Computed values

tetragonal La4Si2O7S3 (#141), evaluated at temperature T = 300 K by DFT-r2SCAN -> phononic part of the thermal conductivity for heat flow along the crystallographic a axis 2.0 W/(m·K), κ_L along b 2.0 W/(m·K), κ_L,c 1.4 W/(m·K)
Rh2O3(II), evaluated at temperature T = 600 K by DFT-r2SCAN -> phononic part of the thermal conductivity for heat flow along the crystallographic a axis 18 W/(m·K), κ_L along b 21 W/(m·K), κ_L,c 21 W/(m·K)